DFT results

| crystal | symmetry | method | remark | FeCu2Ga3–MnCu2Ga3 mixing energy (P4/mmm endmembers as reference) [meV atom⁻¹] |
|---|---|---|---|---|
| MnFeCu4Ga6 | #139 | r2SCAN meta-GGA | doubtful: the cell and its end members may not have kept one structure | 19.30 |